compound  space group  system  method  surface energy [J/m²]
Ca2Rh3Sb  R-3m  (20-25) surface  r²SCAN  1.32
HoScNi(102) surface  Pnma  no spin  r²SCAN  1.35